DFT results

compound; symmetry; method; remark; highest-frequency Γ mode without LO–TO splitting [cm⁻¹]
Ba3La; Fm-3m; GGA-PBEsol; without LO-TO splitting; 73
BaCu2P4; I4/mmm; MACE-MPA-0 (machine-learned potential); without LO-TO splitting; 313